## Mg3HgZn2Te6 (space group P3m1)
DFT-PBEsol results
softest optical mode frequency at q = 0 (negative if unstable): 17.15 1/cm

## Hf2WSn3 (space group R-3m)
DFT-PBEsol results
softest optical mode frequency at q = 0 (negative if unstable): -80.99 1/cm

## Fe3Al2Pb (space group P-6m2)
DFT-HSE06 results
softest optical mode frequency at q = 0 (negative if unstable): 97.98 1/cm

## HgPb3Se3Te (space group R3m)
PET-OMAD-S (machine-learned potential) results
softest optical mode frequency at q = 0 (negative if unstable): 30.51 1/cm

## ZrSn2S4Se2 (space group Cm), +1.5% biaxial strain in the (010) plane, other dimensions held
rVV10 results
softest optical mode frequency at q = 0 (negative if unstable): 37.93 1/cm

## aluminum orthovanadate (space group F-43m)
CHGNet 0.3.0 (machine-learned potential) results
softest optical mode frequency at q = 0 (negative if unstable): -98.46 1/cm

## MgSiPAs (space group I212121)
PET-MAD-S 1.6 (machine-learned potential) results
softest optical mode frequency at q = 0 (negative if unstable): 109.0 1/cm
lattice thermal conductivity at 300 K, averaged over x, y and z: 20.43 W/(m·K)
isotopically pure lattice thermal conductivity κ_pure at 300 K, averaged over x, y and z: 20.75 W/(m·K)

## Ca8N2Sb2TeSe (space group Amm2)
DFT-PBEsol results
softest optical mode frequency at q = 0 (negative if unstable): 53.83 1/cm

## LiZrPtGa (space group F-43m)
PET-OMat-S (machine-learned potential) results
softest optical mode frequency at q = 0 (negative if unstable): 151.4 1/cm
lattice thermal conductivity at 300 K, averaged over x, y and z: 7.514 W/(m·K)
isotopically pure lattice thermal conductivity κ_pure at 300 K, averaged over x, y and z: 7.703 W/(m·K)

## W3MoN4 (space group Pm)
DFT-PBEsol results
softest optical mode frequency at q = 0 (negative if unstable): 87.41 1/cm
electron-phonon coupling strength λ: 1.273
electron mean free path at 300 K: 1.802 nm

## metacinnabar (mercury(II) sulfide), +1% uniaxial strain along [001]
BLYP results
softest optical mode frequency at q = 0 (negative if unstable): 132.6 1/cm

## CdO (space group Fm-3m), +2.4% biaxial strain in the (001) plane
DFT-PBEsol results
softest optical mode frequency at q = 0 (negative if unstable): 191.1 1/cm